## rock-salt silver chloride, (111) biaxial strain, ε = -2%
GGA-PBE results
strain energy: 1.850 meV atom⁻¹
average in-plane normal stress (+ tensile, − compressive): -0.631 GPa

## Pd3Pt2Mn5 (P2/m, monoclinic)
SevenNet-0 (machine-learned potential) results
remark: without LO-TO splitting
highest-frequency Γ mode without LO–TO splitting: 218 1/cm

## Ti2NiCoPd2Si2 (Pm, monoclinic)
LAK results
remark: doubtful: it includes the strain energy of another functional's geometry
formation energy from the elements: -0.2 eV per atom

## Pb6S5Se (P-3m1), +1.5% biaxial strain in the (0001) plane
CHGNet 0.3.0 (machine-learned potential) results
mean atomic volume: 28 Å^3/atom

## Ba2TiHfO6 (P4/mmm), at 4 GPa
MACE-MPA-0 (machine-learned potential) results
mean atomic volume: 14 Å^3/atom

## PtNi (R-3m, rhombohedral), -1.2% uniaxial strain parallel to [0001]
MACE-MPA-0 (machine-learned potential) results
strain energy: 1.657 meV atom⁻¹
uniaxial normal stress (compression negative): -3.293 GPa

## TiZr3O8 (I-42m, tetragonal), (110) biaxial strain, ε = +2%
rigid-ion Morse (force field) results
strain energy: 8.222 meV atom⁻¹
average in-plane normal stress (+ tensile, − compressive): 5.528 GPa

## HfSiC2 (P-4m2, tetragonal)
r²SCAN+rVV10 results
formation energy from the elements: -0.1 eV per atom